Calculated properties

Q: What does r²SCAN give for a (0 1 0) slab of monoclinic Cd2P3I (No. 15) (thickness t = 9.3 Å)?
A: The electron affinity is 4.22 eV.

Task: estimate the r²SCAN result for the (010) surface of LiSrAs (Pnma) (4.5 Å film).
Answer: electron affinity 2.21 eV

Q: What does HSE12 give for the (100) surface of Cu2InAlSe4 (I-42m) (5.7 Å film)?
A: The electron affinity is 3.68 eV.

Q: What does GGA-PBEsol give for a 2D sheet of monoclinic ZrS3 (No. 11) (1 ML)?
A: The electron affinity is 4.93 eV.

Task: estimate the HISS result for a (11-20) slab of trigonal NiSrTeO6 (No. 149) (thickness t = 5.0 Å).
Answer: electron affinity 4.90 eV

Q: What does MS1 give for a (11-20) slab of trigonal InSnRbCl6 (No. 149) (thickness t = 3.5 Å)?
A: The electron affinity is 3.73 eV.

Q: What does GGA-PBEsol give for a 2D sheet of BiSbSe3 (remark: doubtful)?
A: The electron affinity is 5.02 eV.

Q: What does r²SCAN give for germanium substituting for arsenic in a sheet of AsP (12.5% Ge substitution)?
A: The electron affinity is 4.83 eV.